Calculated properties

## monoclinic Bi2Sr5O2 (C2/m, No. 12), temperature: 300
Boltzmann equation in r2SCAN results
κl,avg (300 K, phonon BTE, r2SCAN): 1.16 W m-1 K-1
lattice thermal conductivity along the least conductive direction at room temperature (r2SCAN): 1.02 W m-1 K-1
max/min LTC anisotropy at room temperature (DFT-r2SCAN + BTE): 1.22
mean relative phonon linewidth at room temperature (BTE, r2SCAN): 5.71 %
Wigner coherence term as a fraction of the total lattice thermal conductivity at room temperature (r2SCAN, Boltzmann transport): 15.27 %

## orthorhombic Al2ZnGeN4 (Pmn21, No. 31), temperature: 300
Boltzmann equation in r2SCAN results
κl,avg (300 K, phonon BTE, r2SCAN): 73.47 W m-1 K-1
lattice thermal conductivity along the least conductive direction at room temperature (r2SCAN): 65.55 W m-1 K-1
r2SCAN anisotropy ratio (max/min) of the lattice thermal conductivity κL at room temperature: 1.19
mean relative phonon linewidth at room temperature (r2SCAN): 0.4 %
Wigner coherence term as a fraction of the total lattice thermal conductivity at room temperature (r2SCAN, Boltzmann transport): 0.21 %

## orthorhombic Sc2OSe2 (Pnma, No. 62), temperature: 300
Boltzmann equation in r2SCAN results
κl,avg (300 K, phonon BTE, r2SCAN): 4.49 W m-1 K-1
lattice thermal conductivity along the least conductive direction at room temperature (r2SCAN): 2.83 W m-1 K-1
r2SCAN anisotropy ratio (max/min) of the lattice thermal conductivity κL at room temperature: 2.62
mean relative phonon linewidth at room temperature (r2SCAN): 1.9 %
Wigner coherence term as a fraction of the total lattice thermal conductivity at room temperature (r2SCAN, Boltzmann transport): 5.58 %

## orthorhombic ZnMg2Te3 (Cmc21, No. 36), temperature: 300
Boltzmann equation in r2SCAN results
κl,avg (300 K, phonon BTE, r2SCAN): 9.75 W m-1 K-1
lattice thermal conductivity along the least conductive direction at room temperature (r2SCAN): 8.80 W m-1 K-1
max/min LTC anisotropy at room temperature (DFT-r2SCAN + BTE): 1.23
mean relative phonon linewidth at room temperature (BTE, r2SCAN): 1.00 %
Wigner coherence term as a fraction of the total lattice thermal conductivity at room temperature (r2SCAN, Boltzmann transport): 0.83 %

## orthorhombic In2ZnGeN4 (Pmn21, No. 31), temperature: 300
Boltzmann equation in r2SCAN results
κl,avg (300 K, phonon BTE, r2SCAN): 33.60 W m-1 K-1
lattice thermal conductivity along the least conductive direction at room temperature (BTE, r2SCAN): 31.81 W m-1 K-1
max/min LTC anisotropy at room temperature (DFT-r2SCAN + BTE): 1.16
mean relative phonon linewidth at room temperature (BTE, r2SCAN): 0.71 %
Wigner coherence term as a fraction of the total lattice thermal conductivity at room temperature (r2SCAN, Boltzmann transport): 0.40 %

## Cu2ZnSiSe2S2 (Pc), temperature: 300
Boltzmann equation in r2SCAN results
κl,avg (300 K, phonon BTE, r2SCAN): 4.33 W m-1 K-1
lattice thermal conductivity along the least conductive direction at room temperature (BTE, r2SCAN): 4.15 W m-1 K-1
max/min LTC anisotropy at room temperature (DFT-r2SCAN + BTE): 1.09
mean relative phonon linewidth at room temperature (BTE, r2SCAN): 2.81 %
Wigner coherence term as a fraction of the total lattice thermal conductivity at room temperature (r2SCAN, Boltzmann transport): 2.90 %

## monoclinic La2Sr2O5 (C2/c, No. 15), temperature: 300
Boltzmann equation in r2SCAN results
κl,avg (300 K, phonon BTE, r2SCAN): 3.03 W m-1 K-1
lattice thermal conductivity along the least conductive direction at room temperature (BTE, r2SCAN): 1.85 W m-1 K-1
max/min LTC anisotropy at room temperature (DFT-r2SCAN + BTE): 2.58
mean relative phonon linewidth at room temperature (BTE, r2SCAN): 4.11 %
Wigner coherence term as a fraction of the total lattice thermal conductivity at room temperature (r2SCAN, Boltzmann transport): 14.60 %

## orthorhombic Ti3Sr2O8 (Pmmn, No. 59), temperature: 300
Boltzmann equation in r2SCAN results
κl,avg (300 K, phonon BTE, r2SCAN): 4.50 W m-1 K-1
lattice thermal conductivity along the least conductive direction at room temperature (BTE, r2SCAN): 3.32 W m-1 K-1
max/min LTC anisotropy at room temperature (DFT-r2SCAN + BTE): 1.84
mean relative phonon linewidth at room temperature (r2SCAN): 2.9 %
Wigner coherence term as a fraction of the total lattice thermal conductivity at room temperature (r2SCAN, Boltzmann transport): 18.56 %

## tetragonal ordered Mg0.25Zn0.75Se (I-42m, No. 121)
Boltzmann equation in r2SCAN results
κl,avg (300 K, phonon BTE, r2SCAN): 12.90 W m-1 K-1
lattice thermal conductivity along the least conductive direction at room temperature (BTE, r2SCAN): 12.84 W m-1 K-1
max/min LTC anisotropy at room temperature (DFT-r2SCAN + BTE): 1.01
mean relative phonon linewidth at room temperature (BTE, r2SCAN): 0.85 %
Wigner coherence term as a fraction of the total lattice thermal conductivity at room temperature (r2SCAN, Boltzmann transport): 1.03 %

## K2Mg3SiP4 (Ibam), temperature: 300
Boltzmann equation in r2SCAN results
κl,avg (300 K, phonon BTE, r2SCAN): 2.14 W m-1 K-1
lattice thermal conductivity along the least conductive direction at room temperature (BTE, r2SCAN): 0.92 W m-1 K-1
max/min LTC anisotropy at room temperature (DFT-r2SCAN + BTE): 3.21
mean relative phonon linewidth at room temperature (BTE, r2SCAN): 2.24 %
Wigner coherence term as a fraction of the total lattice thermal conductivity at room temperature (r2SCAN, Boltzmann transport): 12.56 %

## MgZn4Te5 (I-4), temperature: 300
Boltzmann equation in r2SCAN+rVV10 results
κl,avg (300 K, phonon BTE, r2SCAN): 14.38 W m-1 K-1
lattice thermal conductivity along the least conductive direction at room temperature (BTE, r2SCAN): 13.96 W m-1 K-1
max/min LTC anisotropy at room temperature (DFT-r2SCAN + BTE): 1.05
mean relative phonon linewidth at room temperature (BTE, r2SCAN): 1.04 %
Wigner coherence term as a fraction of the total lattice thermal conductivity at room temperature (r2SCAN, Boltzmann transport): 0.84 %

## tetragonal ordered ZnTe0.8S0.2 (I-4, No. 82), temperature: 300
Boltzmann equation in r2SCAN+rVV10 results
κl,avg (300 K, phonon BTE, r2SCAN): 10.12 W m-1 K-1
lattice thermal conductivity along the least conductive direction at room temperature (BTE, r2SCAN): 9.60 W m-1 K-1
max/min LTC anisotropy at room temperature (DFT-r2SCAN + BTE): 1.08
mean relative phonon linewidth at room temperature (BTE, r2SCAN): 0.96 %
Wigner coherence term as a fraction of the total lattice thermal conductivity at room temperature (r2SCAN, Boltzmann transport): 0.82 %

## rhombohedral Ga4ZnSb4Te (R3m, No. 160), temperature: 300, grain: 20
Boltzmann equation in r2SCAN+rVV10 results
κl,avg (300 K, phonon BTE, r2SCAN): 17.91 W m-1 K-1
lattice thermal conductivity along the least conductive direction at room temperature (BTE, r2SCAN): 15.39 W m-1 K-1
max/min LTC anisotropy at room temperature (DFT-r2SCAN + BTE): 1.25
mean relative phonon linewidth at room temperature (BTE, r2SCAN): 0.60 %
Wigner coherence term as a fraction of the total lattice thermal conductivity at room temperature (r2SCAN, Boltzmann transport): 0.66 %
average lattice thermal conductivity at room temperature for a grain size of 20 nm (r2SCAN+rVV10): 3.41 W m-1 K-1

## trigonal ordered Ga0.5Al0.5N (P3m1, No. 156)
Boltzmann equation in r2SCAN results
κl,avg (300 K, phonon BTE, r2SCAN): 186.33 W m-1 K-1
lattice thermal conductivity along the least conductive direction at room temperature (BTE, r2SCAN): 132.65 W m-1 K-1
max/min LTC anisotropy at room temperature (DFT-r2SCAN + BTE): 1.61
mean relative phonon linewidth at room temperature (BTE, r2SCAN): 0.31 %
Wigner coherence term as a fraction of the total lattice thermal conductivity at room temperature (r2SCAN, Boltzmann transport): 0.03 %

## rhombohedral magnesium hafnate (R-3, No. 148), temperature: 300
Boltzmann equation in r2SCAN results
κl,avg (300 K, phonon BTE, r2SCAN): 9.39 W m-1 K-1
lattice thermal conductivity along the least conductive direction at room temperature (BTE, r2SCAN): 9.33 W m-1 K-1
max/min LTC anisotropy at room temperature (DFT-r2SCAN + BTE): 1.02
mean relative phonon linewidth at room temperature (r2SCAN): 1.7 %
Wigner coherence term as a fraction of the total lattice thermal conductivity at room temperature (r2SCAN, Boltzmann transport): 3.33 %

## cubic ordered Mg0.75Zn0.25Se (P-43m, No. 215), temperature: 300, grain: 1
Boltzmann equation in r2SCAN results
κl,avg (300 K, phonon BTE, r2SCAN): 16.21 W m-1 K-1
lattice thermal conductivity along the least conductive direction at room temperature (BTE, r2SCAN): 16.21 W m-1 K-1
max/min LTC anisotropy at room temperature (DFT-r2SCAN + BTE): 1.00
mean relative phonon linewidth at room temperature (BTE, r2SCAN): 0.78 %
Wigner coherence term as a fraction of the total lattice thermal conductivity at room temperature (r2SCAN, Boltzmann transport): 1.01 %
average lattice thermal conductivity at room temperature for a grain size of 1 nm (BTE, r2SCAN): 0.561 W m-1 K-1